Q: What does PET-OMat-S (machine-learned potential) give for Fe3Pb4 in C2/m?
A: The G_VRH is 28.30 GPa, the Hill Young's modulus EH is 72.76 GPa, the frequency of the highest optical mode at Γ in the computed cell is 190.9 1/cm, the Hill-averaged Poisson ratio is 0.285, the vL (polycrystal) is 2.930 km/s and the polycrystalline shear wave velocity is 1.606 km/s.

Task: estimate the PET-OMat-S (machine-learned potential) result for intermetallic LaPd4Al in Cmmm.
Answer: G_VRH 41.59 GPa, Hill Young's modulus EH 111.7 GPa, Hill-averaged Poisson ratio 0.342, vL (polycrystal) 4.432 km/s, polycrystalline shear wave velocity 2.170 km/s and Debye temperature ΘD from the average sound velocity 274.1 K

Task: estimate the PET-OMat-S (machine-learned potential) result for intermetallic HfNi7 in P-6m2.
Answer: G_VRH 66.64 GPa, Hill Young's modulus EH 178.7 GPa, elastic constant C11 277.9 GPa, elastic constant C12 149.9 GPa, elastic constant C13 125.4 GPa and elastic constant C33 324.3 GPa

Task: estimate the SevenNet-l3i5 (machine-learned potential) result for intermetallic SrMnGa3 in Pm-3m.
Answer: G_VRH 22.95 GPa, Hill Young's modulus EH 61.87 GPa, Hill-averaged Poisson ratio 0.348, vL (polycrystal) 4.258 km/s, polycrystalline shear wave velocity 2.056 km/s and Debye temperature ΘD from the average sound velocity 247.4 K

Q: What does DFT (PBEsol) give for GeCO4 in I-4?
A: The G_VRH is 37.88 GPa, the Hill Young's modulus EH is 94.28 GPa, the elastic constant C11 is 119.4 GPa, the elastic constant C12 is 3.62 GPa and the elastic constant C13 is 54.05 GPa.

Task: estimate the PET-OMat-S (machine-learned potential) result for intermetallic Ir2NiCuAl4 in Amm2.
Answer: G_VRH 74.40 GPa, Hill Young's modulus EH 195.8 GPa, Hill-averaged Poisson ratio 0.316, vL (polycrystal) 5.365 km/s, polycrystalline shear wave velocity 2.781 km/s and Debye temperature ΘD from the average sound velocity 391.6 K

Q: What does PET-OMat-S (machine-learned potential) give for intermetallic Mg8Al in I4/mmm?
A: The G_VRH is 17.34 GPa, the Hill Young's modulus EH is 45.03 GPa, the elastic constant C11 is 63.50 GPa, the elastic constant C12 is 22.60 GPa, the elastic constant C13 is 26.57 GPa and the elastic constant C33 is 56.24 GPa.

Q: What does MACE-MPA-0 (machine-learned potential) give for intermetallic Ir2NiAg3 in C2/m?
A: The G_VRH is 53.18 GPa, the Hill Young's modulus EH is 144.2 GPa, the Hill-averaged Poisson ratio is 0.356, the vL (polycrystal) is 4.156 km/s, the polycrystalline shear wave velocity is 1.965 km/s and the Debye temperature ΘD from the average sound velocity is 264.6 K.

Task: estimate the PET-OMat-S (machine-learned potential) result for intermetallic Pt5CuZn4 in P4/mmm.
Answer: G_VRH 61.69 GPa, Hill Young's modulus EH 165.6 GPa, elastic constant C11 276.0 GPa, elastic constant C12 107.5 GPa, elastic constant C13 152.4 GPa and elastic constant C33 200.9 GPa

Q: What does DFT (r2SCAN) give for Li3NbO4 (lithium niobium oxide) in I-43m?
A: The G_VRH is 64.73 GPa, the Hill Young's modulus EH is 161.0 GPa, the elastic constant C11 is 156.9 GPa, the elastic constant C12 is 78.41 GPa and the elastic constant C44 is 90.54 GPa.

Q: What does SevenNet-l3i5 (machine-learned potential) give for K2Pb2AsP in R3m?
A: The G_VRH is 7.17 GPa, the Hill Young's modulus EH is 19.10 GPa, the elastic constant C11 is 38.77 GPa, the elastic constant C12 is 16.09 GPa, the elastic constant C13 is 10.40 GPa and the elastic constant C33 is 24.84 GPa.

Task: estimate the EAM (force field) result for intermetallic Fe4Pt3Ni in Pmmm.
Answer: G_VRH 46.91 GPa, Hill Young's modulus EH 129.7 GPa, Hill-averaged Poisson ratio 0.383, vL (polycrystal) 4.105 km/s, polycrystalline shear wave velocity 1.789 km/s and Debye temperature ΘD from the average sound velocity 260.7 K

Task: estimate the DFT (PBEsol) result for KNiO6I in P312.
Answer: G_VRH 30.42 GPa, Hill Young's modulus EH 77.82 GPa, elastic constant C11 175.8 GPa, elastic constant C12 70.39 GPa and elastic constant C13 21.67 GPa

Task: estimate the DFT (PBEsol) result for Rb2LiAuH6 in I4/mmm.
Answer: G_VRH 11.86 GPa, Hill Young's modulus EH 28.48 GPa, elastic constant C11 33.06 GPa, elastic constant C12 5.60 GPa and elastic constant C13 10.17 GPa

Q: What does PET-MAD-S 1.6 (machine-learned potential) give for RaZn2P2 (radium zinc phosphide) in P-3m1?
A: The G_VRH is 34.88 GPa, the Hill Young's modulus EH is 86.81 GPa, the elastic constant C11 is 101.0 GPa, the elastic constant C12 is 26.33 GPa, the elastic constant C13 is 32.61 GPa and the elastic constant C33 is 128.5 GPa.

Task: estimate the rVV10 result for C6N4 in Pm-3m.
Answer: G_VRH 322.8 GPa, Hill Young's modulus EH 747.5 GPa, total-energy difference E − E_P21/c -148.6 meV/atom, Hill-averaged Poisson ratio 0.158 and vL (polycrystal) 15.77 km/s